First-principles data

compound; system; theory; boron-11 quadrupole coupling constant (QCC) [MHz]; local spin population from Voronoi analysis [electrons]
cubic boron nitride; V_N–Si_B, charge 0, spin 1, about C3v symmetry, nucleus: B with 3 N at 1.54 to 1.56 Å and 1 Si at 2.18 Å, 2.18 Å from the atom with the most spin, mean of 3 alike; r²SCAN on HSE06 geometries; 0.46; 0.359